Computed values

LAK on r²SCAN geometries run on a-InGaZnO4 (cooling rate 270 K/ps), O atom (bonded to 2 In and 1 Ga; 2.95 Å from the defect) at an O vacancy holding two H (charge 0; as two H on metals; the missing O was bonded to 2 In and 2 Zn; nearest metals Zn at 1.8 Å, Zn at 2.0 Å, In at 2.2 Å, Ga at 3.4 Å and Ga at 3.5 Å) (remark: such values missed their lab check; a learned potential made the glass; includes a lasting rearrangement of the glass) finished: electric quadrupole coupling constant C_Q of the O-17 nucleus = 4.35 MHz
r²SCAN run on amorphous Ga2O3 (a-Ga2O3), O atom (bonded to 3 Ga at 1.90 to 2.09 Å), quenched, defect-free, sample ID 4 (remark: such values missed their lab check; a learned potential made the glass) finished: electric quadrupole coupling constant C_Q of the O-17 nucleus = 4.82 MHz, EFG tensor asymmetry = 0.31